Simulation summary

cubic diamond (C), lattice vacancy, in its lowest form at each charge
functional: DD-r2SCAN
elastic dipole P at charge -1, Fermi level at the valence band maximum, with Pij = P δij (positive for expansion of the host): 2.0 eV

CH₃CC* → CH₃C* + C* on Ru(0001)
functional: harmonic transition-state theory on optB88-vdW//rev-vdW-DF2
remark: the same calculation in rev-vdW-DF2 missed its lab check on barriers
base-10 logarithm of the forward reaction rate constant in s⁻¹ at 200 °C: 3.2
base-10 logarithm of the forward reaction rate constant in s⁻¹ at 300 °C: 4.9
base-10 logarithm of the forward reaction rate constant in s⁻¹ at 400 °C: 6.1
log₁₀(k_−1/s⁻¹), reverse step, per site with θ = 1 for each reacting adsorbate, T = 300 °C: 1.3